First-principles data

PBEsol+D3(BJ)-ATM gives SrGeCl6 (Fm-3m) an E_f of -1.39 eV/atom. vdW-DF predicts that ScInSe2 (R3m) (remark: doubtful: it includes the strain energy of another functional's geometry) has an E_f of -1.30 eV/atom. PET-OMat-S (machine-learned potential) predicts that V2Te9 (C2/c) (remark: doubtful: it includes the strain energy of another functional's geometry) has an E_f of -0.16 eV/atom. PBEsol gives In8N3As4Sb (P3m1) an E_f of 0.12 eV/atom. r2SCAN predicts that HfCrNb2C4 (C2/m) (FM ordering) (remark: doubtful: it includes the strain energy of another functional's geometry) has an E_f of -0.59 eV/atom. RPA@r2SCAN gives Sc2CF2 (P-3m1) an E_f of -2.62 eV/atom. LDA predicts that Pb5S2I6 (C2/m) (remark: doubtful: it includes the strain energy of another functional's geometry) has an E_f of -0.82 eV/atom. rev-vdW-DF2 predicts that HNiS2 (Pmn21) has an E_f of -0.34 eV/atom. SevenNet-0 (machine-learned potential) predicts that SiGeO4 (P21) has an E_f of -2.25 eV/atom. r2SCAN predicts that GePbC2 (P3m1) (remark: doubtful: it includes the strain energy of another functional's geometry) has an E_f of 0.99 eV/atom. rev-vdW-DF2 gives Ag2SbF8 (C2/m) an E_f of -1.79 eV/atom. PBEsol predicts that K8AgAuBr6 (Immm) has an E_f of -1.36 eV/atom. LDA gives LiRuO3 (P21/m) an E_f of -1.60 eV/atom. rev-vdW-DF2 gives WOBr2I2 (P-1) (P-1 order with 57% unlike pairs) an E_f of -1.04 eV/atom. PBEsol gives Co2Pd2Si (Cmmm) an E_f of -0.11 eV/atom. BLYP gives Al4AsSb3 (R3m) an E_f of -0.49 eV/atom. PBEsol predicts that TaAu (P4/mmm) has an E_f of -0.08 eV/atom. HSE06 predicts that Mg2TiSiN4 (Pmn21) has an E_f of -1.31 eV/atom. RPA@r2SCAN gives Zr4GeC2Se (P-6m2) an E_f of -1.13 eV/atom. LDA gives Mg2PbZnSe4 (Pm) an E_f of -0.79 eV/atom. In the lab, Li2O2 (hexagonal, P63/mmc) shows a formation enthalpy of -632.62 kJ/mol (298 K). SevenNet-l3i5 (machine-learned potential) gives lithium peroxide (P63/mmc) (wurtzite starting geometry) an E_f of -1.03 eV/atom. rVV10 gives C10H6P4O4 (Fmmm) an E_f of -0.23 eV/atom. PBEsol gives Cu2AgInTiSe4 (P-42m) an E_f of -0.43 eV/atom. rev-vdW-DF2 gives CdGe2O2Cl2 (C2/m) an E_f of -1.21 eV/atom. MACE-MPA-0 (machine-learned potential) gives Mg2Zn3S2Te3 (R3m) an E_f of -0.74 eV/atom. WC predicts that AuCuSb2O2Se2 (P-4m2) (remark: doubtful: it includes the strain energy of another functional's geometry) has an E_f of -0.53 eV/atom. SCAN gives Ag2ZnSiO4 (I-4) (remark: doubtful: it includes the strain energy of another functional's geometry) an E_f of -1.63 eV/atom. rVV10 gives C44H34N2Se6 (P-1) an E_f of -0.03 eV/atom. r2SCAN predicts that Mn4Ni (I4/m) (remark: doubtful: it includes the strain energy of another functional's geometry) has an E_f of 0.42 eV/atom. r2SCAN gives SnHg3S4 (Amm2) (remark: doubtful: it includes the strain energy of another functional's geometry) an E_f of -0.15 eV/atom. r2SCAN gives TiTaCo4Pt2 (Pmm2) (remark: doubtful) an E_f of -0.39 eV/atom. r2SCAN+SOC gives Nb2IrGa3 (R-3m) (remark: doubtful: it includes the strain energy of another functional's geometry) an E_f of -0.46 eV/atom.